- hydroxylated α-cristobalite SiO2(101) (single silanols, 4.9 OH/nm²), band of the C-C stretch of CH bonded to two C and Hf (mixed with the bend of CH bonded to two C and Hf; the higher in wavenumber of 2 such; 4 modes per cell) at the reacting site after the step O-H* + HfCp2Cl2 → O-Hf(C5H5)2Cl* + HCl, cell covering 1.6 square nanometres: DFT (PBEsol) (remark: such values missed their lab check in r2SCAN+rVV10; the product may have lower forms) mean harmonic wavenumber weighted by IR intensity 1378 cm^-1